r²SCAN+rVV10 run on bare Mo(110) surface, F atom (bonded to Ta, and to Mo of the surface; one of 3 alike) of intact adsorbed TaF5, coverage 0.89 per nm² (remark: partly dissociated, with a bond stretched by over 18%) finished: bond length d(F-Ta) = 1.98 Å, length of the F-Mo bond to the substrate = 2.25 Å, z coordinate relative to the highest non-hydrogen atom of the slab without adsorbate = 2.3 Å
HSE06-D3//r²SCAN+rVV10 run on hydroxylated MgO(111) carrying 13.1 bridging OH per square nanometre, with adsorbed MoO2Cl2, coverage 1.09 per nm², intact (remark: not checked against measurements; a bond of the surface opens) finished: adsorption energy E_ads (negative = exothermic) = -1.57 eV
RPBE//rev-vdW-DF2 run on reaction Ir(C2H4)2(acac)(g) + 9/2 CH3OH(g) → Ir(s) + Hacac(g) + 9/2 HCHO(g) + 4 CH4(g), Hacac: acetylacetone (enol), acac: acetylacetonate (remark: this method missed its lab check, putting depositions too far uphill) finished: electronic energy of reaction = -0.69 eV, reaction Gibbs energy at 200 °C with all gaseous species at partial pressures of 1 bar = -3.97 eV, reaction Gibbs energy at 300 °C with all gaseous species at partial pressures of 1 bar = -4.52 eV, reaction Gibbs energy at 400 °C with all gaseous species at partial pressures of 1 bar = -5.06 eV
r²SCAN run on cubic GaP (F-43m), O_P at the P core of the Lomer edge dislocation, Burgers vector 1/2⟨110⟩, line along ⟨110⟩, glide plane (001), core structure: 5/7 ring, one defect per 15.4 Å of line (remark: this method missed its lab check in Si; includes the potential of a charged line, which depends on the cell; the crystal between the cell's cores is strongly sheared) finished: defect–dislocation interaction energy, attraction counted as positive, Fermi energy 0.34 eV above the valence band edge = 1.44 eV, defect–dislocation interaction energy, attraction counted as positive, Fermi energy 1.14 eV above the valence band edge = 2.12 eV
PBE0-D3(BJ)//ωB97X-D3(BJ) run on product complex of the gas-phase protolysis Sc(Me-amd)Cp2 + HCOOH → Sc(HCOO)Cp2 + HMe-amd, singlet; HMe-amd: N,N'-dimethylacetamidine, Me-amd: N,N'-dimethylacetamidinate (remark: not checked against measurements) finished: ΔH_298 with respect to the isolated reactants = -115.0 kJ mol⁻¹
r²SCAN run on extra Ni atom in ordinary-density amorphous SiO2 built by bond switching, charge -1, mean over cells' lowest sites (remark: this method missed its lab check; the glass is a bond-switching model) finished: d_min(Ni–X), X = any neighbouring atom = 1.92 Å
LAK on r²SCAN geometries run on a-In–Ga–Zn–O with cation ratio In:Ga:Zn = 2:3:1, In atom (bonded to 6 O; 2.79 Å from the defect) at interstitial H (charge -1; as a hydroxyl; nearest metals Ga at 2.4 Å, Zn at 2.6 Å, In at 2.8 Å, Ga at 3.0 Å and Ga at 3.1 Å) (remark: such values missed their lab check, which had only other elements; a learned potential made the glass; metals trap two of the electrons, and in HSE06 such forms are almost never as stable as charge +1; includes a lasting rearrangement of the glass; the sign means little, as η is near 1) finished: ¹¹⁵In NQCC (C_Q) = -124 MHz
HSE06 on r²SCAN+rVV10 geometries run on vacancy-compensated Lu-doped ZrO2 (monoclinic, P21/c) with 6.25% Lu on cation sites and 1.56% vacancies on O sites, clamped to the polar phase's (111) plane at +2% biaxial strain, in its own lowest orientation, one quasi-random Zr30Lu2O63 cell (remark: not checked against measurements) finished: energy of the highest filled state with respect to the polar Pca2_1 film's, with the anions as the alignment reference = -0.22 eV, anion-aligned conduction band edge, with the polar Pca21 film's conduction band edge as zero = -0.09 eV
PBE0-D3(BJ) on r²SCAN+rVV10 geometries run on hydrogenated silicon-rich silicon nitride (SRN, a-SiN:H, H atomic fraction 13%) represented by Si52N56H16, reaction Si-Si + HCl → Si-Cl + H-Si of one molecule with one Si-Si bond, at one 2.44 Å bond picked as typical, with the attacked Si bonded to 3 N and 1 Si, and the leaving Si to 3 N and 1 Si at angles of 90°, 114° and 119° to the bond (remark: not checked against measurements; the glass is a bond-switching model) finished: insertion energy of the intact molecule from the gas phase to a site beside the bond in the empty glass = 3.49 eV
r²SCAN-D4/SMD//B3LYP-D4 run on wet-etch step in which aqueous HF2⁻ breaks the Si-O bond of the SiO2 cluster model SiF3-OSiH3, 4 further explicit waters, etchant at 1 mol/L, associative path (remark: this method missed its lab check) finished: maximum Gibbs energy rise from the reactants or any on- or off-path minimum to a later transition state at 25 °C = 29.4 kJ mol⁻¹, log10(k_Eyring/s⁻¹) per bond at 25 °C with 1 mol/L etchant = 7.6
r²SCAN+rVV10 run on Si2N2O glass, reaction Si-O + H2S → Si-SH + H-O of one molecule with one Si-O bond, at one 1.63 Å bond picked for a low transition state, with the attacked Si bonded to 3 O and 1 N, and the leaving O to 2 Si at an angle of 122° to the bond (remark: a learned potential made the glass) finished: zero-point energy correction to the pre-reaction complex energy (relative to the free gas and the empty glass) = 0.09 eV
ωB97X-D3(BJ) run on gas-phase abstraction MoH2(EtCp)2 + OH → MoH2(cyclo[C(CH2CH2)CHCHCHCH])(EtCp) + H2O finished: reaction entropy ΔSr (298 K, 1 bar) = 13.1 J/(mol K), ΔZPVE from reactants to products = -6.2 kJ mol⁻¹
LAK with a full core hole on r²SCAN geometries run on amorphous ternary oxide containing indium and gallium in a mole ratio of 2 to 1, O atom (neighbours Ga at 1.82 Å (which has 5 O), Ga at 1.91 Å (6 O), In at 2.15 Å (6 O)), defect-free, quenched sample 3, 1 eV broadening, energy scale calibrated to ZnO's measured peak (remark: such values missed their lab check; a learned potential made the glass) finished: rising-edge energy at 0.25 Mb in the O K-edge absorption spectrum = 532.11 eV, centroid energy of the O K-edge absorption spectrum between 528 and 548 eV = 539.09 eV, X-ray absorption peak energy Ep (O K edge, 1st of 2 peaks) = 534.9 eV, position of the 2nd of 2 oxygen K-edge absorption peaks = 539.6 eV
r²SCAN run on bixbyite In2O3 (Ia-3), O self-interstitial next to a Mo substitutional on In (O(i)–Mo(In)), charge +1, C1 symmetry, local vibrational mode: the 3rd highest of 6, mostly of atoms other than the defect's O (remark: its lab check passed, but had no case like this) finished: isotopic shift in harmonic frequency when the defect's ¹⁶O is replaced by ¹⁸O = -1.3 1/cm
rev-vdW-DF2 run on ZrSSe (Se-Zr-S from the top) on SnSe2 in the AbC BcA stacking, sites lettered from the bottom, anions in capitals, strained to a common lattice (remark: not checked against measurements) finished: ΔV (top vacuum − bottom vacuum) = -10.4 mV, interlayer shear mode (SM) frequency for rigid layers = 11.0 1/cm, rigid-layer breathing mode frequency = 29.5 1/cm
PBEsol on r²SCAN geometries run on hexagonal Pd2Si (P-62m), Au substitutional on Si (AuSi), the lowest of the inequivalent sites (remark: not checked against measurements) finished: Au impurity formation energy, referenced to bulk Au and bulk Si = 2.27 eV
rev-vdW-DF2//r²SCAN+rVV10 run on Ge(100)-(2×1) slab with one H per dimer atom, after 4.7 HCl molecules per nm² are adsorbed, reaction HCl(g) → HCl(surface, split or whole), 1.28 nm² cell (remark: r2SCAN+rVV10 missed its lab check on metals; a rebuilt layer, which a real surface needn't reach) finished: mean reaction energy between zero coverage and this coverage = -0.42 eV, mean reaction energy between 3.1 nm⁻² and this coverage = -0.40 eV
HSE06+D3(BJ)//r²SCAN+rVV10 run on adsorbed Re 4-mer on clean rutile-type TiO2(110), unreacted with the surface (remark: the same calculation in r2SCAN+rVV10 missed its lab check; rests on an intact structure that is metastable against reacting with the surface; the program warned about an electronic state; depends on the slab's thickness) finished: total energy difference, heaped or upright configuration minus flat-lying configuration = 0.14 eV
harmonic transition-state theory on rev-vdW-DF2 run on the reaction Al(CH3CH(CH2)CH3)3I* + Cu* → Al(CH3CH(CH2)CH3)2I* + Cu(CH3CH(CH2)CH3)* on Al/Cu-terminated η2-CuAl(001) (axes b < c < a) (remark: this method missed its lab check on barriers; DFT didn't follow the whole path) finished: log10 k_fwd (s⁻¹ per site, unit coverages) at 200 °C = 8.1, log10 k_fwd (s⁻¹ per site, unit coverages) at 300 °C = 8.9, log10 k_fwd (s⁻¹ per site, unit coverages) at 400 °C = 9.4, log10 of the backward rate constant in site⁻¹ s⁻¹ at 300 °C and unit coverages = 0.9
r²SCAN+rVV10 run on α-cristobalite SiO2(101) with 4.9 single silanols per nm², reaction O-ZrCl(OH)2* + H2O → O-Zr(OH)3* + HCl (co-reactant's ligand exchange; following O-H* + ZrCl4 → O-ZrCl3* + HCl and then O-ZrCl3* + H2O → O-ZrCl2(OH)* + HCl and then O-ZrCl2(OH)* + H2O → O-ZrCl(OH)2* + HCl; the grafted Zr is bonded to one O and one OH of the surface), 1.63 nm² cell (remark: the saddle may be that of another motion; so low a frequency is only rough) finished: transition-state ν_imag (lower bound) = 31 1/cm
LAK on r²SCAN geometries run on amorphous ternary oxide containing indium and gallium in a mole ratio of 1 to 1, In atom (bonded to 5 O and 1 H; to 6 O without the defect; 2.01 Å from the defect) at an O vacancy holding one H (charge -1; as H on metal; the missing O was bonded to 2 In and 2 Ga; nearest metals Ga at 1.9 Å, In at 2.1 Å, In at 2.2 Å, Ga at 2.3 Å and Ga at 3.6 Å) (remark: such values missed their lab check, which had only other elements; a learned potential made the glass; metals trap two of the electrons, and in HSE06 such forms are almost never as stable as charge +1) finished: ¹¹⁵In NQCC (C_Q) = -187 MHz
transition-state theory on HSE06-D3(BJ)//r²SCAN+rVV10 run on β-Si3N4(10-10) with 4.5 NH2 and 4.5 NH per nm², etch step (*N)3Si(NH2) + HF(g) + H2O(g) → (*N)3SiF + H2O(g) + NH3(g) (HF replacing NH2, with H2O as the proton's relay), 1.32 nm² cell (remark: r2SCAN+rVV10 missed its lab check on barriers; a proton is already shared or passed in the adsorbed state) finished: log₁₀ of the surface reaction rate constant k (s⁻¹) from the adsorbed state at 25 °C = -2.2, log₁₀ of the surface reaction rate constant k (s⁻¹) from the adsorbed state at 250 °C = 4.7, log₁₀ of the surface reaction rate constant k (s⁻¹) from the adsorbed state at 600 °C = 8.6
ωB97M-V without VV10//ωB97X-D3(BJ) run on gaseous Te(NEt2)(OH), name: (diethylamido)(hydroxo)tellurium (remark: not checked against measurements) finished: static isotropic electronic polarizability α_iso = 15.3 Å3
LDA on r²SCAN+rVV10 geometries run on unsupported 8-cation-layer (011) slab cleaved from ferroelectric o-HfO2 (Pca21), polar axis c, with 1 × (O replaced by NH) on each face per 37 Å² cell (remark: not checked against measurements; includes the effect of the field from its faces' net charge; the bare film is only metastable; it may have no barrier to the lower form; only metastable) finished: reaction energy relative to the bare film per O replaced by NH, with NH3 consumed and H2O released (negative if favorable) = 0.918 eV
transition-state theory on r²SCAN+rVV10 run on HfAl2O5 glass, reaction Hf-O + H2 → Hf-H + H-O of one molecule with one Hf-O bond, at one 2.07 Å bond picked for a low product, with the attacked Hf bonded to 7 O, and the leaving O to 2 Al and 1 Hf at angles of 103° and 104° to the bond (remark: not checked against measurements; a learned potential made the glass; rough, as the saddle's unstable mode wasn't resolved; the attacked bond doesn't fully break; a higher saddle may lie on the way; no tunnelling or back reaction) finished: base-10 logarithm of the ZPE-inclusive rate prefactor in s⁻¹ at 25 °C = 11.5, base-10 logarithm of the ZPE-inclusive rate prefactor in s⁻¹ at 400 °C = 11.8, base-10 logarithm of the ZPE-inclusive rate prefactor in s⁻¹ at 900 °C = 11.7
DD-PBE0 on HSE06 geometries run on monoclinic ZrO2 (P2_1/c), Si substitutional on Zr next to a Ge substitutional on Zr (SiZr–GeZr), charge -1, spin 1/2, about C1 symmetry, nucleus: Zr with 7 O at 2.05 to 2.27 Å, 3.64 Å from the atom with the most spin (remark: this charge is never the stable one; the isotropic part is numerically unsure by about 3 MHz; the isotropic part lacks core polarization) finished: isotropic component of the ⁹¹Zr hyperfine tensor = -5.12 MHz
r²SCAN run on Σ35 (513)[11-2] symmetric tilt grain boundary in fcc Cu, pulled along its normal at 0 K with the lateral lattice held, 40-site bicrystal 4.4 Å across at its narrowest with boundaries 12 Å apart, 450 eV cutoff (remark: not checked against measurements; a rearranged structure's, as its atoms slid first; usually a few % past an instability) finished: ideal tensile strength (ITS, max. normal stress) = 18.7 GPa
r²SCAN run on an extra La atom in amorphous Ni60Nb40, relaxed from the largest voids, mean over sites (remark: not checked against measurements; a learned potential made the glass; other atoms move most in some hops) finished: E_sol at the TS of the minimum-barrier hop (vs. bulk La) = 3.69 eV
HSE06 on r²SCAN geometries run on Ga2O3 in the amorphous phase, O atom (bonded to 3 Ga; 3.84 Å from the defect) at an O vacancy holding one H (charge +1; as H on metal; the missing O was bonded to 3 Ga; nearest metals Ga at 1.7 Å, Ga at 1.9 Å, Ga at 2.3 Å, Ga at 3.0 Å and Ga at 3.7 Å) (remark: such values missed their lab check; a learned potential made the glass) finished: ¹⁷O QCC (C_Q) = 5.90 MHz
rev-vdW-DF2//r²SCAN+rVV10 run on fluorinated ZnO(10-10) in the wurtzite structure, 11.9×10¹⁴ F/cm², ligand transfer F* + BCl3 → Cl* + BFCl2, which hands Cl to a top Zn atom (originally bonded to 4 F and 1 O; already with 1 Cl in place of as many F), 1.34 nm² cell (remark: r2SCAN+rVV10 missed its lab check on barriers; a barrierless path may exist; a more strongly bound state lies off this path; the saddle covers only part of the step; the surface is metastable, as it has a lower form) finished: overall energy barrier, desorption included (largest energy rise from any state to any later state) = 0.28 eV
r²SCAN run on amorphous ternary oxide containing gallium and zinc in a mole ratio of 2 to 1, Ga atom (bonded to 5 O at 1.90 to 2.10 Å), defect-free, quenched sample 6 (remark: such values missed their lab check; a learned potential made the glass) finished: ⁷¹Ga QCC (C_Q) = -6.6 MHz, EFG asymmetry parameter η = 0.59
binary-encounter-Bethe (BEB) theory on Hartree-Fock orbitals with an ωB97M-V threshold run on gaseous FeCl(CO), name: carbonylchloroiron (remark: not checked against measurements) finished: Maxwellian electron-impact ionization rate coefficient at Te = 3 eV = 1.7e-15 m³/s